C6H16I2N2Pd (C2/c, monoclinic), at 1 GPa by rVV10 -> calculated Eg (direct) 1.491 eV